First-principles data

At the GGA-PBEsol level, rutile TiO2 with 1 Sr for Ti and 1 O vacancy in 12 formula units (lowest arrangement found, stress-free, space group P1, the ideal rutile cell's axes a ≤ b) (remark: not checked against measurements; the rutile cell is probably only metastable; the rutile cell is partly reconstructed; the rutile cell can't hold a distortion that may lower it) shows an a of 4.573 Å, a unit-cell dimension b of 4.704 Å, a c lattice parameter of 2.992 Å, a V per formula unit of 32.14 Å³ and a maximum deviation from 90° of the angles between lattice vectors of 1.8 °.
According to r2SCAN+rVV10//rev-vdW-DF2, the reaction WBr5(g) + 5/2 chd(g) → W(s) + 5/2 C6H6(g) + 5 HBr(g) (chd: 1,3-cyclohexadiene) (remark: this method missed its lab check, putting depositions too far uphill) has an E$_{elec}$(products) − E$_{elec}$(reactants) of 0.67 eV, a thermodynamic driving force as ΔG of reaction at 200 °C, each gas at 1 bar of -2.28 eV, a thermodynamic driving force as ΔG of reaction at 300 °C, each gas at 1 bar of -2.78 eV and a thermodynamic driving force as ΔG of reaction at 400 °C, each gas at 1 bar of -3.28 eV.
At the RPBE on r2SCAN+rVV10 geometries level, one Sr atom on suspended single-layer 1H-MoSe$_2$ containing one Mo vacancy (remark: not checked against measurements; a trap on the path costs more to leave; leaving the opening costs more) shows an activation energy for penetration of the sheet from the site where it lands of 0.95 eV.
According to HSE, $\mathrm{Vac_{Ga}}$-$\mathrm{Se_{As}}$ in ZB GaAs (charge -1, spin 1/2, about Cs symmetry, nucleus: As with 3 Ga at 2.43 to 2.47 Å, with the most spin, mean of 2 alike) (remark: probably depends on the cell's size; the isotropic part lacks core polarization; in a test radical the isotropic part was over 25% off the all-electron value) has an A$_{iso}$(⁷⁵As) of 390 MHz and a ⁷⁵As dipolar hyperfine coupling A$_{dip}$ (A∥ = A$_{iso}$ + 2A_dip) of 90.4 MHz.
At the PBEsol on r2SCAN geometries level, gallium diffusion via vacancies in cubic Ni$_3$Si (Pm-3m) (on the Ni sublattice, in a pair with one Ni vacancy) (remark: the same calculation in r2SCAN missed its lab check; an upper bound) shows an activation energy of diffusion at a fixed vacancy concentration of 0.87 eV.
According to HISS, an O vacancy with added S near the interface of amorphous La2O3 on amorphous SiO2 (1.8 Å into the amorphous La2O3 from interface 1) (remark: one site in one model; a metastable level in HSE06; the defect moves or rebonds away from this site; includes a wider rearrangement of the stack; its depth differs with its charge; the same calculation in HSE06 missed its lab check) has an ε(+1/0) − E$_{VBM}$, a-La$_2$O$_3$ of 1.77 eV.
At the DD-RSH-CAM level, $\mathrm{Li_{i}}$ in α-GeSe (remark: the carriers may be the host's own; a lower state may be missing; a further charge may be stable; this method missed its lab check) shows an only thermodynamically stable charge state of 1 e.
According to r²SCAN, monolayer CuInP$_2$Se$_6$ with a CuInP$_2$S$_6$-type structure (under +2% biaxial strain, relaxed from a polar initial structure, polarization up) (remark: not checked against measurements) has a VBM relative to the vacuum level above of -5.742 eV and a conduction band minimum relative to the top vacuum level of -4.531 eV.
At the r²SCAN level, a Ge dangling bond (backed by two Ge and one Si) with added F near the interface of SiO2 on relaxed Si0.25Ge0.75(001) (distance from interface 2 into the Si$_{0.25}$Ge$_{0.75}$: 0.5 Å) (remark: one site in one model; the site was built around H, so may be tight; a lower structure may be missing; not checked against measurements) shows a fluorine binding energy (positive when bound, relative to the free atom) for a charge-conserving reaction at q = 0 of 4.97 eV, an energy gain upon attaching an isolated fluorine atom with the electron chemical potential at the VBM of Si$_{0.25}$Ge$_{0.75}$ of 4.77 eV, a F binding energy E$_b$ (free-atom reference, positive if bound, E$_F$ at Si$_{0.25}$Ge$_{0.75}$ midgap) of 4.53 eV and a F removal energy referenced to the free atom at E$_F$ = E$_v$ + E$_g$ of Si$_{0.25}$Ge$_{0.75}$ (positive if bound) of 4.29 eV.
At the r²SCAN level, an O atom (bonded to 2 In and 1 Ga; 2.80 Å from the defect) at an O vacancy (charge 0; the missing O was bonded to 3 In; nearest metals In at 1.7 Å, In at 2.0 Å, In at 2.3 Å, Ga at 3.0 Å and Ga at 3.5 Å) in amorphous 3:2:1 indium-gallium-zinc oxide (remark: such values missed their lab check; a learned potential made the glass) shows a ¹⁷O quadrupole coupling constant (C_Q) of 4.84 MHz and a quadrupole asymmetry parameter η of 0.48.
At the r2SCAN+rVV10 level, one H2 molecule in amorphous-phase LaAlO$_3$ (at one cell's bottleneck, in a ring of 2 Al, 2 La and 4 O atoms, centred 1.13 Å from the nearest atom of the undisturbed glass, closest contact H to O 1.87 Å, at the transition state) (remark: a learned potential made the glass; bonds of the glass change; for the intact gas, which may also react with the glass) shows a net charge of the molecule from Bader analysis of -0.06 e, an intramolecular bond length of 0.756 Å, a maximum displacement d$_{max}$ of any glass atom of 1.06 Å and a ΔE$_{strain}$ of the amorphous host of 0.60 eV.
According to HSE06 ΔSCF on r2SCAN geometries, $\mathrm{In_{P}}$ in zinc-blende InP (charge -2, atom: P with 4 In at 2.52 to 2.59 Å, 4.3 Å from the defect) (remark: such values missed their lab check, which had only other elements; one k-point can split like atoms by about 0.3 eV) has a change in phosphorus 2p binding energy from its perfect-crystal value of -0.59 eV.